{"compound": "nitrided SiO2 on the polar faces of 4H-SiC", "system": "Si atom (bonded to 3 O at 1.59 to 1.65 Å and 1 N at 1.72 Å; 3.5 Å from the defect's centre; 1.7 Å into the amorphous SiO2 from the interface at the Si face (0001) of 4H-SiC) at interstitial H (charge +1; 1.4 Å into the amorphous SiO2 from the interface at the Si face (0001) of 4H-SiC) in a stack", "method": "hybrid DFT (HSE06)", "remark": "one small model of the interface", "q_Si (IAO, ground state) [e]": 1.72}
{"compound": "SiO2-on-silicon system with (001) substrate orientation", "system": "Si atom (bonded to 3 O at 1.64 to 1.65 Å and 1 Si at 2.36 Å; 1.3 Å from the defect's centre; 1.0 Å into the amorphous SiO2 from the interface) at a regular Si-Si bond with added F (charge -1; 0.3 Å into the amorphous SiO2 from the interface) in a stack", "method": "hybrid DFT (HSE06)", "remark": "one small model of the interface; the passivant doesn't stay bonded at the defect", "q_Si (IAO, ground state) [e]": 1.44}